Simulation summary

LiFeMoO4Cl (P21/m), Ag substituting for Fe, 1 in 4 by DFT-r2SCAN → a 5.066 Å, lattice constant b 6.954 Å, c-axis lattice parameter 7.113 Å, mean dopant-site bond length (CN = 4) 2.333 Å, per-atom volume change ΔV/V<sub>0</sub> 3.062 %
VCr<sub>4</sub>Al, (101)-oriented slab, approximately 8 Å thick, with W on the outermost Cr sites by DFT-r2SCAN (remark: doubtful: the cells may be in different spin or electronic states, so their differences needn't come from the stated change) → workfunction 4.0 eV
PtSbSe (Pmn2<sub>1</sub>, No. 31) by DFT-r2SCAN (remark: doubtful: the average over energy may be far from the value at the Fermi level itself, and can even change the other way) → DOS within ~0.4 eV of E<sub>F</sub> 0.432 states/eV per atom
tetragonal Nb<sub>4</sub>N<sub>3</sub>, Co<sub>Nb</sub> defect (5-fold site), site fraction 1/20 by PET-OMat-S (machine-learned potential) → ΔE<sub>sub</sub> 2.1 eV
Nb<sub>5</sub>As<sub>4</sub> (I4/m, No. 87), vanadium dopant on a Nb site (12-fold site), site fraction 1/15 by BEEF-vdW → ΔE<sub>sub</sub> 0.3 eV
Fe<sub>6</sub>AlGaB (P-6, No. 174) by DFT (LDA) (remark: doubtful: it includes the strain energy of another functional's geometry) → enthalpy of formation -0.2 eV atom⁻¹
Co<sub>3</sub>Zn(11-20) slab (P-6m2, No. 187), film 6.3 angstroms in thickness by DFT-PBEsol → E<sub>surf</sub> 2.4 J/m2
FeCuAl(100) slab (P4/nmm, No. 129), film 7.3 angstroms in thickness by DFT-r2SCAN → DOS within ~0.2 eV of E<sub>F</sub> 0.418 states/eV per atom, DOS spin polarization near E<sub>F</sub> -23.75 %, largest single-site spin moment (m<sub>max</sub>) 3.018 Bohr magnetons
Ge (P-3m1, No. 164), Ti<sub>Ge</sub> defect, site fraction 1/36 by MACE-MPA-0 (machine-learned potential) → ΔE<sub>sub</sub> 1.5 eV
InSbSnS(11-20) slab (R3m, No. 160), film 4.8 angstroms in thickness by PET-MAD-S 1.6 (machine-learned potential) → E<sub>surf</sub> 0.2 J/m2
Y2C, (11-20) film, about 7 Å thick, with Lu for the outermost Y by r2SCAN+SOC → workfunction 2.9 eV
TiP<sub>2</sub>S<sub>6</sub> (R3, No. 146), two-dimensional crystal, 2L by rVV10 → CBM depth below vacuum 5.2 eV
Zr<sub>2</sub>TaRh(110) slab (P4/mmm, No. 123), film 7.0 angstroms in thickness by DFT-HSE06 (remark: doubtful: it includes the strain energy of another functional's geometry) → E<sub>surf</sub> 2.1 J/m2
Y<sub>2</sub>PtSi (Amm2, No. 38), neutral V<sub>Pt</sub> defect, 24 atoms per supercell by AM05 → DOS within ~0.4 eV of E<sub>F</sub> 0.641 states/eV per atom
AgSn<sub>2</sub>TeSe<sub>3</sub> (R-3m, No. 166) by r2SCAN+SOC → DOS within ~0.4 eV of E<sub>F</sub> 0.411 states/eV per atom
Zr<sub>2</sub>AuAg (P4/mmm, No. 123), neutral C<sub>i</sub> defect, 32 atoms per supercell by DFT-r2SCAN → DOS within ~0.4 eV of E<sub>F</sub> 0.943 states/eV per atom